{"compound": "low-density amorphous structure of InGaZnO₄ at 5.24 grams per cubic centimetre", "system": "nearest metal to an H on metal at an O vacancy holding one H (charge -1; with two electrons trapped on metals)", "method": "LAK ΔSCF on r2SCAN geometries", "remark": "not checked against measurements; a learned potential made the glass; some sites may ionize in a larger cell; most sites are probably less stable than at charge +1", "Zn 2p XPS BE shift variability between sites where the probed atom is Zn (1 SD, n = 12) [eV]": 0.36}
{"compound": "In-Zn-O in the amorphous phase (In:Zn at. ratio 5:1)", "system": "nearest metal to an H on metal at interstitial H (charge -1)", "method": "r2SCAN ΔSCF", "remark": "not checked against measurements; a learned potential made the glass; some sites include a lasting rearrangement of the glass; most sites probably have a lower form", "Zn 2p XPS BE shift variability between sites where the probed atom is Zn (1 SD, n = 5) [eV]": 0.16}
{"compound": "In-Zn-O in the amorphous phase (In:Zn at. ratio 1:1)", "system": "metal with a share of the trapped electrons at interstitial H (charge -1; with two electrons trapped on metals)", "method": "HSE06 ΔSCF on r2SCAN geometries", "remark": "not checked against measurements; a learned potential made the glass; most sites may ionize in a larger cell; most sites include a lasting rearrangement of the glass; most sites are probably less stable than at charge +1", "Zn 2p XPS BE shift variability between sites where the probed atom is Zn (1 SD, n = 13) [eV]": 0.25}
{"compound": "amorphous In-Ga-Zn oxide (In:Ga:Zn = 4:1:1)", "system": "metal with a share of the trapped electrons at interstitial H (charge -1; with two electrons trapped on metals)", "method": "LAK ΔSCF on r2SCAN geometries", "remark": "not checked against measurements; a learned potential made the glass; most sites may ionize in a larger cell; some sites include a lasting rearrangement of the glass; most sites are probably less stable than at charge +1", "Zn 2p XPS BE shift variability between sites where the probed atom is Zn (1 SD, n = 4) [eV]": 0.24}
{"compound": "amorphous In-Ga-Zn oxide (In:Ga:Zn = 1:3:6)", "system": "metal atom (of those within 4 Å) whose 1s level changes most at interstitial H (charge +1)", "method": "HSE06 ΔSCF on r2SCAN geometries", "remark": "not checked against measurements; a learned potential made the glass; some sites aren't minima in HSE06; some sites include a lasting rearrangement of the glass", "Zn 2p XPS BE shift variability between sites where the probed atom is Zn (1 SD, n = 22) [eV]": 0.41}